Computed values

DFT-PBEsol predicts that Na3Ga3(TeO6)(AsO4)2(11-21) (space group P321) (remark: may be polar) has an E_surf of 0.90 J m⁻².

DFT-r2SCAN predicts that ordered Ge0.125Si0.875(100) (space group P-43m) (remark: may be polar) has an E_surf of 1.41 J m⁻².

DFT-r2SCAN predicts that the (110) surface of La3Mg4Cd4Hf2Ta3O24 (space group P1) has an E_surf of 1.32 J m⁻².

r2SCAN+D4 gives La6(NH2)2As5(001) (space group C2/m) an E_surf of 0.16 J m⁻².

r2SCAN+rVV10 gives the (10-14) facet of magnesite (MgCO3) an E_surf of 0.78 J m⁻².

DFT-r2SCAN gives the (110) surface of ScZrAgGa (space group F-43m) an E_surf of 1.39 J m⁻².

r2SCAN+rVV10 predicts that the (010) surface of Sr2CaWO6 (space group P21/c) (remark: perhaps lowered by a distortion) has an E_surf of 1.30 J m⁻².

DFT-r2SCAN gives the (10-17) surface of Zr4Mn3Fe3Co2 (space group R-3m) an E_surf of 2.26 J m⁻².

DFT-r2SCAN gives Hf3TaOs2N(210) (space group Fd-3m) an E_surf of 2.91 J m⁻².

DFT-r2SCAN predicts that the (010) surface of NbW2B (space group Cmcm) has an E_surf of 3.40 J m⁻².

r2SCAN+rVV10 gives Ba2PbGe2O7(001) (space group P-1) an E_surf of 0.51 J m⁻².

DFT-r2SCAN predicts that MgPdIn(110) (space group F-43m) has an E_surf of 0.91 J m⁻².

r2SCAN+rVV10 gives HfSb2(312) (space group I4/mcm) an E_surf of 1.24 J m⁻².

DFT-r2SCAN gives Mg2Al6B2C5(11-23) (space group R-3c) (remark: may be polar) an E_surf of 1.64 J m⁻².

r2SCAN+rVV10 gives the (0001) surface of KY2SbTe2 (space group P-3m1) (remark: may be polar) an E_surf of 0.84 J m⁻².

DFT-r2SCAN predicts that Ni11CuB12(001) (space group Cm) (without spin polarization) has an E_surf of 1.72 J m⁻².

r2SCAN+rVV10 predicts that the (0001) surface of Na3Bi4Te8 (space group P-3m1) has an E_surf of 0.20 J m⁻².

r2SCAN+rVV10 gives TiSn6O8(551) (space group F-43m) (remark: may be polar) an E_surf of 0.52 J m⁻².

DFT-r2SCAN gives Ti3Ir2SnO(111) (space group Fd-3m) an E_surf of 1.69 J m⁻².

DFT-r2SCAN gives LaPdSb(10-12) (space group P6_3mc) an E_surf of 0.87 J m⁻².

r2SCAN+rVV10 gives the (10-10) surface of Sc3Nb2Bi3 (space group P63/mcm) an E_surf of 1.07 J m⁻².

DFT-r2SCAN gives MgSc2Ga2O7(001) (space group Pm) an E_surf of 0.52 J m⁻².

DFT-r2SCAN predicts that Mn2Fe7Si3(01-11) (space group P-3m1) has an E_surf of 2.34 J m⁻².

DFT-r2SCAN gives zircon-type ScPO4(100) (space group I4_1/amd) an E_surf of 0.75 J m⁻².

DFT-r2SCAN predicts that the (10-10) surface of Nb3IrAl2 (space group P6/mmm) has an E_surf of 2.27 J m⁻².

DFT-r2SCAN gives the (111) surface of Au2GaAl3 (space group Pn-3m) an E_surf of 1.12 J m⁻².

r2SCAN+rVV10 predicts that K2ScSbSe4(01-18) (space group R-3m) has an E_surf of 0.38 J m⁻².

DFT-r2SCAN gives the (110) surface of Mn2Pt2SbSe (space group P-4m2) an E_surf of 0.66 J m⁻².

DFT-r2SCAN gives the (010) facet of Sc7HfV7O28(CO4) (space group Fmm2) an E_surf of 0.64 J m⁻².

DFT-r2SCAN gives the (100) surface of Mg4Rh6PtAs6 (space group Im-3m) an E_surf of 1.35 J m⁻².

r2SCAN+rVV10 gives the (101) surface of In2SbAs (space group I-42d) an E_surf of 0.75 J m⁻².

DFT-r2SCAN gives AcWN3(210) (space group P4mm) an E_surf of 1.42 J m⁻².